DFT results

Within DFT (r2SCAN), C7H5ClN2O3 (P21/c) is found to have a r2SCAN gap without the coupling of 2.67 eV.

Pd8As2P (C2/m) was studied in DFT (r2SCAN), where its interband ε2 (0.5 eV) equals 54, its interband ε2 (0.75 eV) equals 39, its interband ε2 (1 eV) equals 34, its interband ε2 (1.25 eV) equals 28, its interband ε2 (1.5 eV) equals 25 and its interband ε2 (2 eV) equals 19.